Within r2SCAN, MgIn2Te4 in I-42m is found to have an ion-clamped dielectric constant (r²SCAN) of 7.73. Within HSE06, SSeTeY$_2$ in R3m, #160 is found to have a calculated smallest direct band-gap energy E$_g$,dir of 1.98 eV. AgCl$_6$K$_2$Sb in Fm$\bar{3}$m, #225 was studied in the RPA on formation and cohesion (on PBEsol's orbitals), where its cohesive energy E$_{coh}$ from ACFDT-RPA equals 2.66 eV atom⁻¹ and its RPA formation energy equals -1.32 eV atom⁻¹. Within r²SCAN+rVV10, FO$_2$V in P2$_1$/c, #14 (remark: without LO-TO splitting) is found to have a top zone-centre optical mode of 1026 cm-1.